First-principles data

We ran LDA on r2SCAN+rVV10 geometries on a free-standing (-111) slab of monoclinic (P21/c) HfO2 with 6 cation layers (bare, doped with 2 Sc for Hf and 1 O vacancy per 44 Å² cell, dopants in the second cation layer) (remark: the same calculation in r2SCAN+rVV10 missed its lab check; includes a move of the O vacancy to the surface) and found that its segregation energy from the film's middle (negative if favorable) is -0.386 eV per Sc.
When a freestanding rutile-type TiO2 (P42/mnm) nanosheet with (110) faces and a thickness of 6 cation layers (2×1 cell, bare, doped with 2 Sc for Ti and 1 O vacancy per 38 Å² cell, dopants in the second cation layer) is calculated with r2SCAN+rVV10 (remark: this method missed its lab check), the segregation energy from the film's middle (negative if favorable) is -0.227 eV per Sc.